Calculated properties

- GdIrSi (Pnma): DFT (r2SCAN) shear modulus 67.1 GPa, Young's modulus (Y) 174 GPa